Simulation summary

| Formula | Symmetry | Case | Method | Remark | Result | measured |
|---|---|---|---|---|---|---|
| WMoS3Se | Pmn2_1 | freestanding sheet, layer count 1 | r2SCAN+D3(BJ) | doubtful | harmonic average of the effective mass of holes over crystal directions 0.489 m_0 | - |
| Rb2TeSe2(110) surface | Cmc2_1 | 6.3-Å-thick slab | LDA | - | electron affinity χ 2.11 eV | - |
| YScCu2O2Se2 | P4mm | La substituting for Y, 1 in 4 | PBEsol | - | calculated largest spacing between adjacent energy levels near the Fermi level 1.084 eV; calculated E_gap (HOMO-LUMO) 1.084 eV | - |
| potassium copper telluride (KCuTe) | P-6m2 | (11-20)-oriented surface, 11.0-Å-thick slab | HSE06 | - | calculated minimum direct band gap 2.187 eV | - |
| famatinite Cu3SbS4 | I-42m | Sn(S), 12.5% Sn-doped | PBEsol | - | lattice parameter c 10.94 Å; average bond length at the dopant site (4 nearest neighbors) 2.780 Å; volume change per atom 1.649 % | - |
| ScSeS | P2_1 | - | r2SCAN+D3(BJ)-ATM | doubtful: the cell's symmetry or starting geometry may have kept it from a lower structure | mean density of states in a window of roughly ±0.2 eV centred on E_F 0.000 states/eV per atom | - |
| TiSn4S9Se | Cm | freestanding sheet, layer count 1 | r2SCAN+D3(BJ) | - | cleavage energy E_cl 0.30 J/m² | - |
| lithium barium strontium antimonide (Li2BaSrSb2) | P-3m1 | (11-20)-oriented surface, 12.1-Å-thick slab | LDA | - | valence band maximum below the vacuum level 3.77 eV | - |
| wurtzite ZnS | P63mc | Ag substituting for Zn, 1 in 18 | HSE12s | - | calculated largest spacing between adjacent energy levels near the Fermi level 2.984 eV; calculated E_gap (HOMO-LUMO) 0.000 eV; largest single-site spin moment (m_max) 0.152 μ_B | undoped ZnS (2H, P63mc): band gap = 3.91 eV (2 K, gap at Gamma) |
| Bi3Sb3S2Te7 | P1 | I(Te) (site 1 of 7), site fraction 1/14 | rVV10 | doubtful | substitution energy -0.49 eV | - |
| scandium indium gallium nitride (ScIn4GaN6) | P3 | Ge(In) (site 1 of 2), site fraction 1/12 | r2SCAN | - | substitution energy 0.16 eV | - |
| Zr5C4 | R-3m | (10-11) surface, 5.7 Å film | PBEsol | - | mean density of states in a window of roughly ±0.2 eV centred on E_F 0.767 states/eV per atom | - |